Calculated properties

| Crystal | Space group | System | Theory | Remark | Result |
|---|---|---|---|---|---|
| monoclinic NaO8P3 | C2/m | -3% [001] uniaxial strain, lateral dimensions fixed | DFT-HSE06 | - | mean nearest-neighbor separation 1.597 angstrom; d_min(P–first shell) 1.460 angstrom; distance from phosphorus to the furthest atom in its first coordination sphere 1.693 angstrom |
| rhombohedral Hg5Se4Te | R3m | with the lattice vectors of Cd5Se4Te | DFT-r2SCAN | - | mean nearest-neighbor separation 2.673 angstrom; average nearest-neighbor distance at the 4-coordinate Hg site 2.696 angstrom |
| monoclinic HgPb2S5Sn2 | Cm | +1.5% biaxial (001) strain at constant perpendicular cell length | DFT-HSE06 | - | mean nearest-neighbor separation 2.644 angstrom; d_min(S–first shell) 2.370 angstrom; distance from sulfur to the furthest atom in its first coordination sphere 3.252 angstrom |
| monoclinic As4Ga2Sr3 | C2/m | +1% [010] uniaxial strain, lateral dimensions fixed | DFT-r2SCAN | - | mean nearest-neighbor separation 2.654 angstrom; d_min(As–first shell) 2.405 angstrom; distance from arsenic to the furthest atom in its first coordination sphere 2.652 angstrom |
| orthorhombic Ag2Al5Cu | Cmmm | -2.25% biaxial (010) strain at constant perpendicular cell length | DFT-r2SCAN | - | mean nearest-neighbor separation 2.694 angstrom; d_min(Al–first shell) 2.679 angstrom; distance from aluminum to the furthest atom in its first coordination sphere 2.849 angstrom |
| monoclinic Cu4PbS4Se2Si | Cm | -3.6% biaxial (001) strain at constant perpendicular cell length | DFT-r2SCAN | - | mean nearest-neighbor separation 2.225 angstrom; d_min(S–first shell) 2.125 angstrom; distance from sulfur to the furthest atom in its first coordination sphere 2.290 angstrom |
| orthorhombic FeIrNiV | Pmmm | +1% biaxial (001) strain at constant perpendicular cell length | DFT-PBEsol | doubtful | mean nearest-neighbor separation 2.573 angstrom; d_min(V–first shell) 2.573 angstrom; distance from vanadium to the furthest atom in its first coordination sphere 2.592 angstrom |
| Pd3Pt2Fe3 | R-3m | on the lattice of Co3Pt2Fe3 | DFT-r2SCAN | - | mean nearest-neighbor separation 2.468 angstrom; d_avg (Pd site to first-shell neighbours) 2.696 angstrom |
| rhombohedral Ga2Mo3Ru3 | R3m | +3% biaxial (0001) strain at constant perpendicular cell length | DFT-r2SCAN | - | mean nearest-neighbor separation 2.613 angstrom; d_min(Mo–first shell) 2.556 angstrom; distance from molybdenum to the furthest atom in its first coordination sphere 2.749 angstrom |
| cubic Cu4InMn | F-43m | tetrahedral magnetic structure | DFT-PBEsol | - | mean nearest-neighbor separation 2.559 angstrom |
| tetragonal OsPt3Si4Y2 | P-4m2 | +2.4% biaxial (001) strain at constant perpendicular cell length | DFT-r2SCAN | - | mean nearest-neighbor separation 2.606 angstrom; d_min(Si–first shell) 2.445 angstrom; distance from silicon to the furthest atom in its first coordination sphere 2.471 angstrom |
| Cu3AsSe4 | I-42m | +3.6% shear strain between [100] and [001] | DFT-r2SCAN | - | mean nearest-neighbor separation 2.387 angstrom; d_min(Cu–first shell) 2.374 angstrom; distance from copper to the furthest atom in its first coordination sphere 2.413 angstrom |
| orthorhombic Co3MnPd | Imm2 | -3.6% biaxial (010) strain at constant perpendicular cell length | DFT-PBEsol | doubtful | mean nearest-neighbor separation 2.331 angstrom; d_min(Mn–first shell) 2.307 angstrom; distance from manganese to the furthest atom in its first coordination sphere 2.503 angstrom |
| cinnabar-type HgSe | P3221 | +3.6% shear strain between [11-20] and [1-100] | r2SCAN+D3(BJ) | doubtful: two programs disagree under rev-vdW-DF2 | mean nearest-neighbor separation 2.526 angstrom; d_min(Se–first shell) 2.525 angstrom; distance from selenium to the furthest atom in its first coordination sphere 2.531 angstrom |
| MgLaPtIn3 | Pmma | -4.5% biaxial strain in the (001) plane, other dimensions held | DFT-r2SCAN | - | mean nearest-neighbor separation 2.744 angstrom; d_min(Mg–first shell) 2.536 angstrom; distance from magnesium to the furthest atom in its first coordination sphere 2.536 angstrom |
| CsSnBr3 | P4/mbm | on the lattice of CsPbBr3 | DFT-r2SCAN | - | mean nearest-neighbor separation 3.144 angstrom; average nearest-neighbor distance at the 6-coordinate Sn site 2.975 angstrom |
| orthorhombic Mn3Sb | Cmcm | with the lattice vectors of Mn3As | DFT-r2SCAN | - | mean nearest-neighbor separation 2.644 angstrom; average nearest-neighbor distance at the 9-coordinate Sb site 2.722 angstrom |
| monoclinic TCNE (C6N4) | P2_1/c | +1.6% biaxial (010) strain at constant perpendicular cell length | r2SCAN+D3(BJ) | - | mean nearest-neighbor separation 1.201 angstrom; d_min(C–first shell) 1.159 angstrom; distance from carbon to the furthest atom in its first coordination sphere 1.418 angstrom |
| monoclinic cadmium aluminate (CdAl2O4) | P2_1/m | +2% biaxial (001) strain at constant perpendicular cell length | DFT-r2SCAN | - | mean nearest-neighbor separation 1.964 angstrom |
| monoclinic Ge2Te5 | C2/m | [100]–[010] shear strain: +1.8% | DFT-HSE06 | - | mean nearest-neighbor separation 2.734 angstrom; d_min(Te–first shell) 2.639 angstrom; distance from tellurium to the furthest atom in its first coordination sphere 3.302 angstrom |
| trigonal S2Se4Ti2V | P3m1 | with the lattice vectors of Nb2VS2Se4 | rev-vdW-DF2 | - | mean nearest-neighbor separation 2.500 angstrom; average nearest-neighbor distance at the 6-coordinate Ti site 2.546 angstrom |
| tetragonal MnNa2S4Sn | I-4 | with the lattice vectors of Na2MnSnSe4 | DFT-PBEsol | - | mean nearest-neighbor separation 2.569 angstrom; average nearest-neighbor distance at the 4-coordinate S site 2.727 angstrom |
| monoclinic Ge4SSeTe2 | C2/m | with the lattice vectors of Sn4SSeTe2 | DFT-r2SCAN | - | mean nearest-neighbor separation 2.695 angstrom; average nearest-neighbor distance at the 6-coordinate Ge site 3.101 angstrom |
| Na2AgAuSe2 | P-6m2 | on the lattice of Na2AgAuTe2 | DFT-r2SCAN | - | mean nearest-neighbor separation 2.950 angstrom; average nearest-neighbor distance at the 3-coordinate Se site 2.715 angstrom |